Computed values

Within BEEF-vdW, BeSr3N2O (space group P4/mmm, no. 123) is found to have a conduction-band effective mass of 0.32 m_e. The neutral point defect V_{Ge} (10-fold site) in Pd6BaGe4 (space group P-6m2, no. 187) (supercell of 33 atoms) was studied in r2SCAN+SOC, where its DOS near EF (about ±0.4 eV) equals 0.402 states/eV per atom. HfAu5 (space group C2/m) was studied in BLYP, where its DOS near EF (about ±0.2 eV) equals 0.431 states/eV per atom. Zn3CdMgTe5 (010) (space group Cm, no. 8) (6.6 Å slab) was studied in DFT-HSE06, where its mean nearest-neighbour distance equals 2.651 Å, its slab thickness between the outermost nuclei equals 4.941 Å and its minimum interatomic distance equals 2.593 Å. Within DFT-r2SCAN, Pt2CoIrLa6 (space group R3, no. 146) is found to have a DOS near EF (about ±0.4 eV) of 0.765 states/eV per atom. Within DFT-PBEsol, Zn2AuY3 (11-20) (space group P-3m1, no. 164) (12.5 Å slab) is found to have a surface energy σ of 1.14 J/m2. Within DFT-PBEsol, Al2Ni3PdHf2 (space group P3m1, no. 156) (remark: without LO-TO splitting) is found to have a maximum zone-center phonon frequency (no LO-TO splitting) of 355 cm⁻¹. P substituting for S in Mg3S2Se (space group Immm) (1 in 18) was studied in DFT-r2SCAN, where its net spin magnetization integrated over the cell equals 1 Bohr magnetons and its largest on-site spin moment equals 0.410 Bohr magnetons. Within DFT-PBEsol, the neutral point defect V_{H} in FeMgRb2H6 (space group P-3m1, no. 164) (supercell of 60 atoms) is found to have a net spin magnetization integrated over the cell of 1 Bohr magnetons and a largest on-site spin moment of 0.425 Bohr magnetons. Within DFT-HSE06, CoTi3S6 (11-20) (space group R-3, no. 148) (5.7 Å slab) is found to have a work function Φ of 5.12 eV. MoVTa4 (101) (space group P4/mmm, no. 123) (12.1 Å slab) was studied in DFT-HSE06 (remark: doubtful: it includes the strain energy of another functional's geometry), where its surface energy σ equals 3.07 J/m2. Within B1WC, Al2Ga3P4Sb (space group C2, no. 5) is found to have a theoretical band-gap energy of 1.54 eV.